Computed values

r²SCAN gives Al2AuHf2 (P4/mbm, no. 127) an ε2^inter(0.5 eV) of 9.2, an ε2^inter(0.75 eV) of 30, an ε2^inter(1 eV) of 27, an ε2^inter(1.25 eV) of 19, an ε2^inter(1.5 eV) of 21 and an ε2^inter(2 eV) of 22. r2SCAN+rVV10 gives LaY6Te8 (Fm-3m) an ε2^inter(3 eV) of 4.5 and an ε2^inter(5 eV) of 9.2. r²SCAN gives As3Eu2Zn2 (C2/m, no. 12) an ε2^inter(3 eV) of 12 and an ε2^inter(5 eV) of 11. r²SCAN predicts that Ag2LaSr (P4/mmm, no. 123) has an ε2^inter(3 eV) of 7.0 and an ε2^inter(5 eV) of 4.8. r²SCAN gives BaLa2Pt9 (R-3m) an ε2^inter(0.5 eV) of 65, an ε2^inter(0.75 eV) of 42, an ε2^inter(1 eV) of 32, an ε2^inter(1.25 eV) of 30, an ε2^inter(1.5 eV) of 35 and an ε2^inter(2 eV) of 24. r²SCAN predicts that CuNi4Pt (Cmmm, no. 65) has an ε2^inter(0.5 eV) of 102, an ε2^inter(0.75 eV) of 57, an ε2^inter(1 eV) of 47, an ε2^inter(1.25 eV) of 38, an ε2^inter(1.5 eV) of 30 and an ε2^inter(2 eV) of 19. r2SCAN+rVV10 gives Y2SnTe (I41/amd) an ε2^inter(3 eV) of 9.9 and an ε2^inter(5 eV) of 7.7. r²SCAN predicts that Cu2Mg6Rh (P-3m1, no. 164) has an ε2^inter(0.5 eV) of 79, an ε2^inter(0.75 eV) of 42, an ε2^inter(1 eV) of 22, an ε2^inter(1.25 eV) of 19, an ε2^inter(1.5 eV) of 19 and an ε2^inter(2 eV) of 19.